Computed values

Task: estimate the ωB97X-D3(BJ) result for gaseous GeMe3(OH)⁺ (doublet, cation of: hydroxytrimethylgermane).
Answer: net Hirshfeld charge on the Ge atom 0.60 e, least positive Hirshfeld charge on one methyl ligand 0.09 e, max. Hirshfeld charge on one Me ligand 0.30 e, Hirshfeld charge on the hydroxyl group -0.07 e, Hirshfeld spin density on Ge 0.14 and Hirshfeld spin population per methyl ligand (minimum value) 0.05

Task: estimate the rev-vdW-DF2 result for BuNH2 adsorbed on bare Ru(0001) (associative (non-dissociative) adsorption at 0.99 nm⁻²) (remark: the same calculation in r2SCAN+rVV10 missed its lab check).
Answer: electronic adsorption energy ΔE_ads, exothermic negative -1.63 eV

Task: estimate the r2SCAN+rVV10 result for the 180° polarization domain wall on (31-40) in wurtzite-structure AlP (IDB* structure, kink-kink separation 3.5 cells, kink-mediated wall motion using the existing kinks, ε_biax = +3% (⊥ polar axis)) (remark: this method missed its lab check).
Answer: excess thickness due to the domain wall 7 pm

Q: What does GGA-PBEsol give for a free-standing 0.84 nm diameter [111] nanowire of CoAl (Pm-3m) (24 atoms per repeat, as Al12Co12)?
A: The N_broken/N_bulk for bonds no longer than 2.93 Å in the ideal cut is 29 % and the proportion of under-coordinated atoms in the unrelaxed, as-cut geometry is 75 %.

Task: estimate the r2SCAN + Boltzmann transport with electron-phonon scattering result for PdCd (P4/mmm) (remark: this method missed its lab check).
Answer: electron-phonon resistivity at 295 K along [100] 4.31 micro-ohm cm, electron-phonon resistivity at 295 K along [001] 2.21 micro-ohm cm, phonon-limited electrical resistivity at 295 K from the direction-averaged conductivity 3.28 micro-ohm cm and electron mean free path at 295 K, ρλ/ρ_ph 35.4 nm

Task: estimate the transition-state theory on rev-vdW-DF2//r2SCAN+rVV10 result for the ligand transfer F* + TiCl4 → Cl* + TiFCl3, which hands Cl to a top Ga atom (originally bonded to 3 F and 2 O) on fluorinated β-Ga2O3(010), θ(F) = 11.6 nm⁻² (A = 1.37 nm² per surface cell) (remark: r2SCAN+rVV10 missed its lab check on barriers; a higher saddle may lie on the way; a lower path may exist; the products lie above the transition state; the saddle may be that of another motion; the surface is metastable, as it has a lower form).
Answer: log10 k (k in s⁻¹) at 150 °C, starting from the adsorbed state 6.8, log10 k (k in s⁻¹) at 250 °C, starting from the adsorbed state 7.9 and log10 k (k in s⁻¹) at 350 °C, starting from the adsorbed state 8.7

Task: estimate the PBEsol on HSE06 geometries result for an interstitial Fe atom in sapphire (Al2O3) (charge 0, spin 1, about S6 symmetry, nucleus: Al with 6 O at 1.87 to 2.05 Å and 1 Fe at 2.13 Å, 2.13 Å from the atom with the most spin, mean of 2 alike) (remark: the isotropic part lacks core polarization).
Answer: isotropic component of the aluminum-27 hyperfine interaction -50.2 MHz and ²⁷Al anisotropic hyperfine constant b (A∥ = a + 2b) 0.79 MHz

Task: estimate the r2SCAN+rVV10 result for the etch step (*O)3Si(OH) + H2O(g) → (*O)2Si(OH)2 + *OH (H2O breaking the Si-O back bond) on OH-covered SiO2 (101) surface (α-cristobalite model) with 4.9 (Si-O)3Si-OH groups per nm² (A = 1.63 nm² per surface cell).
Answer: equilibrium length of the newly formed Si-O bond in the optimized product structure 1.64 angstrom and equilibrium length of the newly formed O-H bond in the optimized product structure 0.97 angstrom

Task: estimate the RPBE//rev-vdW-DF2 result for Al(CH3CH(CH2)CH3)Br on the Al-terminated Al3Ti(110) surface (remark: the same calculation in rev-vdW-DF2 missed its lab check).
Answer: formation energy ΔE_f with respect to solid aluminum and gaseous HBr, CH4 and H2 1.44 eV

Task: estimate the LDA on r2SCAN+rVV10 geometries result for a freestanding Hf0.5Zr0.5O2 membrane with (110) faces and 8 cation layers, derived from the monoclinic P21/c polymorph (Hf/Zr alternating plane by plane, after adsorption of 1 H2O per side per 38 Å² cell) (remark: not checked against measurements).
Answer: formation energy relative to monoclinic P21/c bulk and gas-phase H2O at 0 K 216.0 meV per cation and relative energy of the parent bulk polymorph, referenced to bulk monoclinic P21/c 0.3 meV per cation

Q: What does PBE0-D3(BJ)//ωB97X-D3(BJ) give for gaseous Fe(CO)4(NCMe) (name: (acetonitrile)tetracarbonyliron) (remark: not checked against measurements)?
A: The VDE (fragmented anion, loosely held together) is 3.25 eV.

Task: estimate the LAK on r2SCAN geometries result for a Ga atom (bonded to 4 O; 3.08 Å from the defect) (the higher in coupling of 2 such) at an O vacancy holding two H (charge 0; as two H on metals; the missing O was bonded to 2 In and 2 Ga; nearest metals Ga at 1.8 Å, In at 2.1 Å, Ga at 2.4 Å, In at 2.5 Å and In at 3.6 Å) in amorphous InGaZnO4 generated with a cooling rate of 270 K/ps (remark: such values missed their lab check; a learned potential made the glass).
Answer: ⁷¹Ga NMR quadrupolar coupling parameter C_Q 15.6 MHz